DFT results

interstitial O near the a-SiO2/a-InGaZnO4 interface in structure model 2, on the a-InGaZnO4 side, 5.2 Å from interface 2, bonds: 1 O at charge +2, 1 Si and 2 Zn at charge -2 by TASK (remark: one site in one model; a metastable level in HSE06; the glass itself may hold the carrier; its depth differs with its charge; the same calculation in HSE06 missed its lab check) → transition level above valence band of amorphous InGaZnO4 (-1/-2) 0.36 eV